With rev-vdW-DF2, we obtain for the band of the symmetric C-H stretch of CH2 bonded to C and Mo (one mode per cell) at the reacting site after the step O-MoCl4* + AlEt3 → O-MoEtCl3* + AlEt2Cl (earlier: MoCl5 binds at O-H and loses Cl as HCl) on α-cristobalite SiO2(101) surface with 4.9 single silanol groups per nm² (1.6 nm² per periodic cell) (remark: the product may have lower forms) an avg. bond length (stretching bonds) of 1.100 angstrom.